Computed values

- CuIn(0001) surface (P6/mmm, no. 191), terminated by a half-occupied layer of In over Cu3In: r2SCAN meta-GGA outward relaxation of surface In atoms relative to the slab center -0.03 angstrom
- alpha-KHF2(100) surface (I4/mcm, no. 140), terminated by F over KH: r2SCAN meta-GGA outward relaxation of surface F atoms relative to the slab center -0.10 angstrom
- cubic CsGeBr3(310) surface (Pm-3m, no. 221), terminated by a half-occupied layer of CsGeBr over 2 Br: r2SCAN+rVV10 outward relaxation of surface Cs atoms relative to the slab center -0.35 angstrom, outward relaxation of surface Ge atoms relative to the slab center 0.02 angstrom, outward relaxation of surface Br atoms relative to the slab center -0.14 angstrom
- CaPtIn (Pnma), (001) surface, ending in Ca over Pt: r2SCAN meta-GGA outward relaxation of surface Ca atoms relative to the slab center -0.06 angstrom
- tetragonal ThAs2(001) surface, terminated by As over Th: r2SCAN meta-GGA outward relaxation of surface As atoms relative to the slab center 0.07 angstrom
- Y2Mn2B2C (C2/m), (100) surface, ending in half a plane of C over Y: r2SCAN meta-GGA outward relaxation of surface C atoms relative to the slab center -0.26 angstrom
- NaLuP2S6(101) surface (P-1, no. 2), terminated by S over S and S: r2SCAN meta-GGA outward relaxation of surface S atoms relative to the slab center -0.01 angstrom
- SnSb2Te4(10-14) surface (R-3m, no. 166), terminated by a half-occupied layer of Sn over Te: r2SCAN+rVV10 outward relaxation of surface Sn atoms relative to the slab center -0.14 angstrom
- C3H3F3NNaO3S(100) surface (Pnma, no. 62), terminated by HF over 2 F: r2SCAN+rVV10 outward relaxation of surface F atoms relative to the slab center -0.01 angstrom, outward relaxation of surface H atoms relative to the slab center 0.02 angstrom
- Y5Co5Ga(011) surface (Cmcm, no. 63), terminated by Y over YCo2: r2SCAN meta-GGA outward relaxation of surface Y atoms relative to the slab center -0.12 angstrom
- RhVO4(110) surface (Cmcm, no. 63), terminated by V over O: r2SCAN meta-GGA outward relaxation of surface V atoms relative to the slab center -1.30 angstrom
- Co23B6 (Fm-3m), (100) surface, ending in half a plane of Co over B: r2SCAN meta-GGA outward relaxation of surface Co atoms relative to the slab center -0.41 angstrom
- Cr3Si-type Mo3Si(110) surface, terminated by a half-occupied layer of Si over Mo: r2SCAN meta-GGA outward relaxation of surface Si atoms relative to the slab center -0.20 angstrom
- EuAgP(10-12) surface (P6_3/mmc, no. 194), terminated by AgP over 2 Eu: r2SCAN meta-GGA outward relaxation of surface Ag atoms relative to the slab center -0.08 angstrom, outward relaxation of surface P atoms relative to the slab center -0.30 angstrom
- BaCuV2O7(101) surface (Pnma, no. 62), terminated by 2 O over Cu, V, 2 O and 2 O: r2SCAN meta-GGA outward relaxation of surface O atoms relative to the slab center -0.07 angstrom
- Zr2NiP(001) surface (P2_1/m, no. 11), terminated by Zr over P: r2SCAN meta-GGA outward relaxation of surface Zr atoms relative to the slab center -0.37 angstrom
- AgPdF6(111) surface (P-1, no. 2), terminated by 0.5 F (out of AgPdF2) over a half-occupied layer of F, a half-occupied layer of AgPdF2, a half-occupied layer of F, 2 F, AgPdF1.5 (out of AgPdF2) and 2 F: r2SCAN meta-GGA outward relaxation of surface F atoms relative to the slab center -0.16 angstrom
- AgAlSe2(01-15) surface (R-3m, no. 166), terminated by a half-occupied layer of Ag over Se: r2SCAN meta-GGA outward relaxation of surface Ag atoms relative to the slab center -1.54 angstrom
- beta-Sr2GeN2(100) surface, terminated by Sr2GeN2 over Sr2GeN2: r2SCAN meta-GGA outward relaxation of surface Sr atoms relative to the slab center -0.03 angstrom, outward relaxation of surface N atoms relative to the slab center -0.10 angstrom, outward relaxation of surface Ge atoms relative to the slab center 0.13 angstrom
- Ta2FeB2(100) surface (P4/mbm, no. 127), terminated by a half-occupied layer of Fe over B: r2SCAN meta-GGA outward relaxation of surface Fe atoms relative to the slab center -0.10 angstrom
- Li5NBr2(100) surface (Immm, no. 71), terminated by Li5NBr2 over Li5NBr2: r2SCAN meta-GGA outward relaxation of surface Li atoms relative to the slab center -0.07 angstrom, outward relaxation of surface N atoms relative to the slab center -0.20 angstrom, outward relaxation of surface Br atoms relative to the slab center 0.06 angstrom
- Ir3Ge(110) surface (I4/mcm, no. 140), terminated by a half-occupied layer of Ir2Ge2 over Ir: r2SCAN meta-GGA outward relaxation of surface Ir atoms relative to the slab center -0.28 angstrom, outward relaxation of surface Ge atoms relative to the slab center -0.21 angstrom
- Ba9In4(110) surface (I4/m, no. 87), terminated by a half-occupied layer of Ba over Ba and In: r2SCAN meta-GGA outward relaxation of surface Ba atoms relative to the slab center -0.15 angstrom
- SrCaNi(PO4)2(001) surface (P-1, no. 2), terminated by Ni over O: r2SCAN+U outward relaxation of surface Ni atoms relative to the slab center -0.38 angstrom
- Pd2AuBi(111) surface (Fm-3m, no. 225), terminated by a half-occupied layer of Bi over Pd: r2SCAN meta-GGA outward relaxation of surface Bi atoms relative to the slab center -0.23 angstrom
- Co6Al5Si (Cmmm), (001) surface, ending in half a plane of Al over 3 Co: r2SCAN meta-GGA outward relaxation of surface Al atoms relative to the slab center -0.11 angstrom
- Ruddlesden–Popper Sr4V3O10(001) surface, terminated by O over Sr: r2SCAN meta-GGA outward relaxation of surface O atoms relative to the slab center -0.03 angstrom
- Zr6Rh2N(20-1) surface (C2/m, no. 12), terminated by Zr over ZrRh: r2SCAN meta-GGA outward relaxation of surface Zr atoms relative to the slab center -0.08 angstrom
- CaScO(BO3) (Pnma), (010) surface, ending in half a plane of CaScO(BO3) over CaScO(BO3): r2SCAN meta-GGA outward relaxation of surface Sc atoms relative to the slab center -0.32 angstrom, outward relaxation of surface B atoms relative to the slab center -0.03 angstrom, outward relaxation of surface Ca atoms relative to the slab center -0.02 angstrom
- ZrTaO4(11-1) surface (P2_1/c, no. 14), terminated by O over ZrTaO2: r2SCAN meta-GGA outward relaxation of surface O atoms relative to the slab center -0.09 angstrom
- CaZn(010) surface (Cmcm, no. 63), terminated by Ca over Zn: r2SCAN meta-GGA outward relaxation of surface Ca atoms relative to the slab center -0.09 angstrom
- Rh3In2S2 (R-3m), (10-11) surface, ending in half a plane of RhIn over S: r2SCAN meta-GGA outward relaxation of surface In atoms relative to the slab center -0.26 angstrom, outward relaxation of surface Rh atoms relative to the slab center -0.07 angstrom